β-Si₃N₄(0001) slab terminated by 6.0 NH₂ and 6.0 NH per square nanometer of surface, N atom (in C4H12NSi; bonded to H, C and Si; accepting an H bond from N) of the adsorbed product of the step N-H* + SiH2(NHtBu)2 → N-SiH2(NHtBu)* + tBuNH2, coverage 0.67 per nm²
functional: PBEsol ΔSCF on r²SCAN+rVV10 geometries
remark: its lab check passed, but had no case like this; the product may have lower forms
core-level N 1s binding energy (from the vacuum level of the adsorbate-free surface, calibrated to one measured line): 402.49 eV
core-level N 1s binding-energy shift (relative to the substrate's own line): 1.94 eV